Simulation summary

compound, symmetry, system, theory, remark, result
zinc metastannate, C2/m, -, LDA, doubtful: it includes the strain energy of another functional's geometry, enthalpy of formation -1.70 eV/atom
KLiSnN₂, P4̄m2, +0.5% (100) biaxial strain, PBEsol, -, lowest optical phonon frequency at Γ (imaginary shown as negative) 87.96 cm^-1
SiSn, P63mc, -, rev-vdW-DF2, -, volume 28.2 A^3/atom
NaBrF6, R-3, -, PBEsol, -, lowest optical phonon frequency at Γ (imaginary shown as negative) -67.18 cm^-1